First-principles data

Q: What does r2SCAN give for MnZn2As2 (space group P-3m1, #164)?
A: The shear modulus is 33 GPa and the Young's modulus is 85 GPa.

Task: estimate the r2SCAN result for TiCrC2 (space group P63/mmc).
Answer: shear modulus 195 GPa and Young's modulus 473 GPa

Q: What does r2SCAN+rVV10 give for Ag2HgO2 (space group C2/m, #12)?
A: The shear modulus is 7 GPa and the Young's modulus is 21 GPa.

Q: What does PBE give for Os4RhIr4 (space group I4/mmm, #139)?
A: The shear modulus is 231 GPa and the Young's modulus is 569 GPa.

Task: estimate the r2SCAN result for MnCrIr2O5F3 (space group Pmn2_1, #31).
Answer: shear modulus 71 GPa and Young's modulus 189 GPa

Task: estimate the PBE result for Heusler LiNi2Ge.
Answer: shear modulus 42 GPa and Young's modulus 114 GPa

Q: What does r2SCAN give for Li2Mn5Ga3Al2 (space group P4/mmm, #123)?
A: The shear modulus is 42 GPa and the Young's modulus is 104 GPa.

Q: What does r2SCAN give for NiB (space group Cmcm) (no spin)?
A: The shear modulus is 121 GPa and the Young's modulus is 317 GPa.

Q: What does r2SCAN give for NiAl3 (space group Cmcm)?
A: The shear modulus is 53 GPa and the Young's modulus is 139 GPa.
Measurements on NiAl3 (Pnma) find a Young's modulus of 143 GPa.

Task: estimate the r2SCAN+rVV10 result for LaCBr (space group C2/m).
Answer: shear modulus 15 GPa and Young's modulus 38 GPa

Task: estimate the PBE result for V3Mn3B2C (space group P-62m, #189).
Answer: shear modulus 205 GPa and Young's modulus 499 GPa

Task: estimate the r2SCAN result for KPt2ScS6 (space group C2/m, #12).
Answer: shear modulus 14 GPa and Young's modulus 37 GPa

Task: estimate the r2SCAN result for YHfHgGa2 (space group Pmc21) (no spin).
Answer: shear modulus 47.7 GPa and Young's modulus 122 GPa

Q: What does r2SCAN give for SrIr2GeSi (space group P4/nmm) (no spin)?
A: The shear modulus is 82 GPa and the Young's modulus is 197 GPa.

Q: What does r2SCAN give for TlPb2SbTe4 (space group Cmmm, #65)?
A: The shear modulus is 23 GPa and the Young's modulus is 58 GPa.

Task: estimate the r2SCAN+rVV10 result for Bi2O3 (space group P21/m).
Answer: shear modulus 21 GPa and Young's modulus 55 GPa
Experimentally, Bi2O3 (β (tetragonal)) has a Young's modulus of 90 GPa (490 nm film on fused quartz, (021) oriented, nanoindentation).

Q: What does r2SCAN give for NaRh6Zn4Sn (space group I4/mmm)?
A: The shear modulus is 76.9 GPa and the Young's modulus is 200 GPa.

Task: estimate the r2SCAN result for LuNi3B2 (space group P6/mmm, #191).
Answer: shear modulus 106.5 GPa and Young's modulus 274 GPa

Q: What does r2SCAN give for Ti2TcAu (space group Fm-3m)?
A: The shear modulus is 39 GPa and the Young's modulus is 109 GPa.

Task: estimate the r2SCAN result for TiNbGaC (space group R-3m, #166).
Answer: shear modulus 100 GPa and Young's modulus 250 GPa

Task: estimate the r2SCAN result for scheelite SrWO4 (space group I41/a).
Answer: shear modulus 35.5 GPa and Young's modulus 92 GPa

Task: estimate the r2SCAN result for Mg2Cu4ZnPb (space group P6_3/mmc, #194).
Answer: shear modulus 31 GPa and Young's modulus 83 GPa

Task: estimate the r2SCAN result for CrSiP2N6 (space group C2/c, #15).
Answer: shear modulus 191 GPa and Young's modulus 460 GPa

Q: What does r2SCAN+rVV10 give for cubic spinel CdIn2O4?
A: The shear modulus is 46 GPa and the Young's modulus is 126 GPa.

Q: What does r2SCAN give for Ga3Al3O6N2 (space group R-3m)?
A: The shear modulus is 126 GPa and the Young's modulus is 317 GPa.

Task: estimate the r2SCAN result for ScAu8 (space group I4/mmm, #139).
Answer: shear modulus 17 GPa and Young's modulus 50 GPa

Q: What does r2SCAN give for Sm3Pd3Bi4 (space group I-43d, #220)?
A: The shear modulus is 14 GPa and the Young's modulus is 41 GPa.

Q: What does r2SCAN give for ZrAuCd (space group P-62m)?
A: The shear modulus is 52 GPa and the Young's modulus is 137 GPa.

Q: What does r2SCAN give for YBeB (space group P6_3/mmc, #194)?
A: The shear modulus is 80 GPa and the Young's modulus is 195 GPa.

Q: What does r2SCAN give for Ni9Ga7 (space group Immm)?
A: The shear modulus is 43.1 GPa and the Young's modulus is 120 GPa.

Task: estimate the r2SCAN result for LiPdSn4 (space group I4/mcm, #140).
Answer: shear modulus 24 GPa and Young's modulus 64 GPa

Task: estimate the PBE result for Ga2Zr3N4 (space group R-3m, #166).
Answer: shear modulus 42 GPa and Young's modulus 109 GPa